amorphous In-Ga-Zn oxide (In:Ga:Zn = 2:2:1), In atom (bonded to 5 O; to 6 O without the defect; 3.43 Å from the defect) at interstitial H (charge -1; as H on metal; nearest metals In at 1.9 Å, In at 2.0 Å, In at 2.8 Å, In at 3.1 Å and In at 3.4 Å) by HSE06 on r2SCAN geometries (remark: such values missed their lab check, which had only other elements; a learned potential made the glass; usually not the lowest form at this charge; the sign means little, as η is near 1) → C_Q(¹¹⁵In) -267 MHz
clean copper (111) surface, reaction [C5H7O2]* + Zr(NMe2)4 → NMe2* + [C5H7O2]Zr(NMe2)3* (Zr(NMe2)4 = tetrakis(dimethylamido)zirconium) at a full inhibitor layer of acetylacetone (enol) (bound by Hacac → C5H7O2* + ½ H2; 2.7 per nm²), less one molecule per cell,, lateral cell area 1.48 nm², under 10 Pa of gas by transition-state theory on optB88-vdW//r2SCAN+rVV10 (remark: not checked against measurements; a product has no bond to the surface, and might desorb; from a constrained structure, not a true saddle; with estimated vibrations) → log10 of the rate constant of the reverse reaction in s⁻¹ at 250 °C 5.8
Ru2Si [No. 62], interstitial Si by PBEsol + transition-state theory with r2SCAN vibrations (remark: the same calculation in r2SCAN missed its lab check on diffusion in compounds; a lower path may exist) → log10(D_defect,c / cm² s⁻¹) at 300 °C -9.8
h-BN-like GaN with 4.17% Lu substitution on the cation sublattice, layers constrained to be planar, zero pressure, one Ga46Lu2N48 SQS by DFT-PBEsol (remark: the same calculation in HSE06 missed its lab check) → calculated band gap Eg (counting any defect levels) 1.4 eV
molybdenum [No. 229], B interstitial, P_B2H6 = P_H2 = 1 bar, solid solution only, compounds not considered by PBEsol on rescaled r2SCAN geometries (remark: the same calculation in r2SCAN missed its lab check on heats of solution; beyond the dilute limit, so only a formal value) → log₁₀ solubility of B (B/host atomic ratio) at 800 °C -1.7
amorphous In-Zn oxide (In:Zn = 1:2), Zn atom (bonded to 4 O; 3.70 Å from the defect) at an O vacancy holding one H (charge +1; as H on metal; the missing O was bonded to 3 In and 1 Zn; nearest metals Zn at 2.1 Å, In at 2.1 Å, In at 2.6 Å, In at 3.1 Å and In at 3.2 Å) by LAK on r2SCAN geometries (remark: such values missed their lab check; a learned potential made the glass) → zinc-67 quadrupolar coupling C_Q 25.5 MHz
h-BN-like Ga0.75Sc0.25N with 16.7% Lu substitution on the cation sublattice, layers constrained to be planar, zero pressure, one Ga28Sc12Lu8N48 SQS by HSE06 on r2SCAN+rVV10 geometries (remark: this method missed its lab check) → calculated band gap Eg (counting any defect levels) 2.5 eV
normal As-As bond close to the interface between Al2O3 and the As-terminated In0.5Ga0.5As(001) surface, 1.2 Å into the In0.5Ga0.5As from interface 1, the upper As-terminated (001) face of In0.5Ga0.5As against Al2O3, total charge 0, reaction: among the atoms of As-As + H2, a step that breaks As-As and H-H and forms As-H and As-H by DFT (r2SCAN) (remark: one path at one site in one model; not checked against measurements) → formation energy of the initial state from the neutral site and gas-phase H2 0.20 eV, energy of the reaction-path end point relative to the neutral site and H2 at infinite separation 0.53 eV
gas-phase CH2I fragmenting into CH2 and atomic iodine by ωB97M-V//ωB97X-D3(BJ) (remark: not checked against measurements) → bond dissociation energy (BDE) at 0 K 2.73 eV
an SnS-type monolayer of GeSe, at +2% strain along the armchair axis with the other axis held, in a form with the cell's two metals shifted opposite ways, on the polar form's lattice by DFT (r2SCAN) (remark: not checked against measurements) → total-energy difference E − E(polar) 233.34 meV per 4-atom cell
YOBr⁻(g) → YBr⁻(g) + O(g) by ωB97M-V//ωB97X-D3(BJ) (remark: not checked against measurements) → dissociation energy at 0 K 7.30 eV
germanium, substitutional Mo atom, defect conc. 1E20/cm³, zero charge, 2 unpaired e⁻ by HSE06 (partly with r2SCAN force constants) + T-matrix and Boltzmann transport (remark: the same calculation in r2SCAN missed its lab check; leaves out scattering by the defect's spin or reorientation; from a small supercell, whose images affect the defect strongly) → mean phonon-defect scattering rate τ⁻¹ at 0.5 THz from the force-constant perturbation VK alone 0.045 ns⁻¹, mean phonon-defect scattering rate τ⁻¹ at 1 THz from the force-constant perturbation VK alone 0.84 ns⁻¹, mean phonon-defect scattering rate τ⁻¹ at 1.5 THz from the force-constant perturbation VK alone 6.6 ns⁻¹, mean phonon-defect scattering rate τ⁻¹ at 2 THz from the force-constant perturbation VK alone 100 ns⁻¹, mean phonon-defect scattering rate τ⁻¹ at 3 THz from the force-constant perturbation VK alone 63 ns⁻¹, mean phonon-defect scattering rate τ⁻¹ at 4 THz from the force-constant perturbation VK alone 13 ns⁻¹
amorphous Ga-Zn-O with Ga:Zn = 5:1, Ga atom (neighbours O at 1.85, 1.91 and 1.92 Å; nearest metal Zn at 2.86 Å; 1.73 Å from the defect) with the most spin in its sphere at an O vacancy holding two H (charge +1; as H2; the missing O was bonded to 3 Ga; nearest metals Ga at 1.7 Å, Ga at 2.6 Å, Ga at 2.8 Å, Ga at 2.9 Å and Ga at 3.4 Å) by DFT (r2SCAN) (remark: not checked against measurements; a learned potential made the glass; this method's Ga and In couplings were 30 to 70% too small in two measured radicals; the isotropic part lacks core polarization; this form is never the stable one in HSE06) → ⁶⁹Ga isotropic hyperfine coupling constant 4039 MHz, smallest-magnitude principal component of the ⁶⁹Ga HFC tensor 3955 MHz, ⁶⁹Ga hyperfine tensor eigenvalue of second-largest magnitude 3956 MHz, gallium-69 principal hyperfine parameter A of largest magnitude 4207 MHz
gas-phase reaction SiH3F → SiHF + H2 by ωB97M-V//PBE0-D3(BJ) (remark: not checked against measurements) → heat of reaction, ΔH, at 298 K 195.2 kJ/mol
P42/nmc tetragonal Hf0.5Zr0.5O2, La on 6.25% of cation sites, compensating O vacancies on 1.56% of O sites, polar-phase (001) in-plane lattice, ε∥ = -3%, this phase in its lowest-energy epitaxial orientation, single quasirandom Hf15Zr15La2O63 supercell by DFT (LDA) (remark: not checked against measurements; the tetragonal cell is distorted, and is tetragonal only on average) → tr(ε∞)/3 5.33
[NbO(O2)2(H2O)2]- (solvent: water), roughly pentagonal bipyramidal, singlet, ligand bound by 4 O; ligand, in any protonation state: peroxide by ωB97M-V/SMD//B3LYP-D4 with 12 explicit outer waters → intrinsic atomic orbital charge summed over the explicit outer waters -0.15 e
amorphous Al2O3 with 7.2 OH per nm², reaction [C5H7O2]* + Mo(cht)(CO)3 → [C5H7O2]Mo(cht)(CO)2* + CO (Mo(cht)(CO)3 = tricarbonyl(cycloheptatriene)molybdenum) at a full inhibitor layer of acetylacetone (enol) (bound by Hacac + OH* → C5H7O2* + H2O; 3.6 per nm²), less one molecule per cell,, 1.11 nm² cell, gas at 10 Pa by transition-state theory on HSE06-D3(BJ)//r2SCAN+rVV10 (remark: not checked against measurements; a lower path may exist; from a constrained structure, not a true saddle; one patch of a glass that a learned potential made; the slab has a lower form; the top may be a constrained point on the way into the layer; with estimated vibrations) → log10 of the net rate per site in s⁻¹ at 150 °C, for this reaction in the absence of competing ones -28.1, log10 of the net rate per site in s⁻¹ at 250 °C, for this reaction in the absence of competing ones -23.2, log10 of the net rate per site in s⁻¹ at 350 °C, for this reaction in the absence of competing ones -19.8
diamond cubic Si [Fd-3m], Ta on Si's site, net spin 1 μB at charge 0 and 2 μB at charge -1 by DFT (r2SCAN) (remark: this method missed its lab check) → acceptor ionization energy (−/0) 0.51 eV, (−/0) thermodynamic transition level below the conduction band edge 0.26 eV [expt.: Si (Fd-3m): defect level below the conduction band = 0.22 eV (for Ta, acceptor)]
Cl-substituted GaN(0001) (2.9 OH replaced per nm², top Ga initially 75% OH-capped and 25% H2O-capped), simulation cell with a 1.05 nm² cross-section parallel to the surface by HSE06//r2SCAN+rVV10 (remark: the polar slab has an unscreened field; the starting surface has a lower form) → valence-band maximum (VBM) of the upper half-slab on the absolute vacuum scale -7.55 eV, E_CBM − E_vac for the slab's top half -3.32 eV
Co(0001) with 4.8 Br per nm² on its terrace, etch step *CoBr + *Br → CoBr2(g) (the Co is an adatom, and takes Br from the terrace), 0.84 nm² cell by RPBE//r2SCAN+rVV10 (remark: not checked against measurements; the product is barely a minimum) → reaction energy excluding product desorption 0.06 eV
bare W(110), reaction Mo(NtBu)2(NMe2)2 → Mo(NtBu)(NMe2)2* + NtBu* (Mo(NtBu)2(NMe2)2 = bis(tert-butylimido)bis(dimethylamido)molybdenum) at a full inhibitor layer of butanal (bound by butanal → C4H7O* + ½ H2; 4.0 per nm²), less one molecule per cell,, 1.48 nm² cell by rev-vdW-DF2//r2SCAN+rVV10 (remark: not checked against measurements; an unconfirmed saddle; its electronic state is in doubt) → TS energy relative to separated reactants 1.63 eV, ΔE‡ (from the adsorbed state) 2.50 eV, change in transition-state energy due to the inhibitor (inhibited − uninhibited, most favorable site on each) 6.08 eV
gas-phase oxidative addition Rh(C2H4)2(acac) + NH3 → RhH(C2H4)2(acac)(NH2), acac: acetylacetonate by ωB97M-V//ωB97X-D3(BJ) → Eckart tunnelling factor κ at 100 °C for the highest TS 2.6, Eckart tunnelling factor κ at 200 °C for the highest TS 1.8, Eckart tunnelling factor κ at 300 °C for the highest TS 1.5, Eckart tunnelling factor κ at 400 °C for the highest TS 1.3
indium arsenide [No. 216], In-site Zn at the (111) ISF, q = -1 by r2SCAN (VASP) (remark: not checked against measurements; uncertain by about 0.005 eV from the potential step across the fault) → dopant segregation energy at the site closest to the fault plane, taken from the side of the polar fault with the lower dopant energy, negative values meaning segregation is favored 0.045 eV, dopant segregation energy at the most favorable site near the fault, taken from the side of the polar fault with the lower dopant energy, negative values meaning segregation is favored 0.022 eV
gas-phase reaction MoOCl4 + SiH(OSiH3)3 → MoH(O)Cl3 + SiCl(OSiH3)3, second reactant: a molecular model of a hydride; surface modeled: silica by CCSD(T)//ωB97X-D3(BJ) (remark: not checked against measurements) → reaction enthalpy ΔHr (298 K) -55.9 kJ/mol
bare amorphous InGaZnO4 substrate, surface In atom (bonded to 3 O; 1.3 Å below the adsorbate-free surface's top heavy atom) beside reacted Si2H6 (split into H3OSi (with O from the slab, with no bond to the surface) and SiH3 (on O)), coverage = 0.86/nm2 by r2SCAN on r2SCAN+rVV10 geometries (remark: one small patch, and a learned potential made the glass; other products may be lower) → atoms-in-molecules (AIM) charge on In in the ground state 1.24 e, Q_Bader of In (final state, incl. core-hole charge) 1.55 e
gas-phase reaction Hf(CH3O)3Cp + cyclo[OSiH2OSiH2] → Hf(OSiH2OSiH2OCH3)(CH3O)2Cp, second reactant: a molecular model of a siloxane ring of two Si; surface modeled: silica by r2SCAN-D4//ωB97X-D3(BJ) (remark: not checked against measurements) → enthalpy of the singlet transition state for step 2 of 2 relative to the separated reactants at 298 K -106.9 kJ/mol
amorphous HfO2 on amorphous Al2O3, Hf atom (bonded to 6 O at 1.90 to 2.28 Å; 2.0 Å from the defect's centre; 0.4 Å into the amorphous HfO2 from the interface) at an O vacancy (charge +2; 0.5 Å into the amorphous Al2O3 from the interface) in a stack by r2SCAN ΔSCF on HSE06 geometries (remark: atoms' shifts narrowly missed their lab check; one small model of the interface; includes a wider rearrangement of the stack; the frozen core made Hf's shifts 21% too large in test molecules) → Hf 4f binding energy shift relative to the average inside the defect-free amorphous HfO2 0.62 eV
phosphosilicate glass with one P to eight Si (modelled as Si32P4O74), reaction Si-O + HF → Si-F + H-O of one molecule with one Si-O bond, at one 1.61 Å bond picked as typical, with the attacked Si bonded to 4 O, and the leaving O to 2 Si at an angle of 162° to the bond, before the molecule comes by r2SCAN+rVV10 (remark: the glass is a bond-switching model) → QTAIM charge of the attacked Si center 3.28 e, Bader charge on the leaving O atom -1.64 e
orthorhombic (Pca2_1) Hf0.5Zr0.5O2(001) ferroelectric capacitor with W(110) electrodes at zero bias, 10 cation planes thick, ordered alloy, bcc W strained to fit the film, abrupt single-domain model, polarization counted from cubic fluorite, planes counted from the interface that the polarization points away from by r2SCAN+rVV10 (remark: not checked against measurements) → mean QTAIM charge of the cations in cation plane 1 2.44 e, mean QTAIM charge of the cations in cation plane 2 2.67 e, mean QTAIM charge of the cations in cation plane 3 2.67 e, mean QTAIM charge of the cations in cation plane 4 2.67 e, mean QTAIM charge of the cations in cation plane 5 2.67 e, mean QTAIM charge of the cations in cation plane 6 2.67 e
brookite-phase TiO2 with 4 of the Ti sites in 8 formula units occupied by Te, one quasi-random structure, cell and atomic positions fully optimized by r2SCAN+rVV10 (remark: this method missed its lab check; functionals give different forms of the rutile cell; these methods wrongly put other TiO2 phases below rutile; the brookite cell's phonons weren't tested) → energy relative to rutile -178.8 meV per formula unit
inward diffusion of C at the Si-terminated Mo3Si(110) surface, 1.5 C atoms/nm², from its most stable site up to 2.15 Å deep to that 2.15 to 4.3 Å deep by rev-vdW-DF2 (remark: not checked against measurements) → overall ΔE‡ (no ZPE correction) 1.67 eV, zero-point energy correction to the barrier -0.02 eV, attempt frequency at 300 °C 6.3e+12 s⁻¹
N dangling bond (backed by two Al and one Ga) with O in place of the N near the interface of SiO2 on the polar faces of Al0.25Ga0.75N, in the Al0.25Ga0.75N, 1.0 Å away from interface 2 with SiO2, nitrogen face (000-1) by DFT (r2SCAN) (remark: one site in one model; shallow levels aren't counted) → lowest-energy charge state over the entire Al0.25Ga0.75N bandgap 0.00 e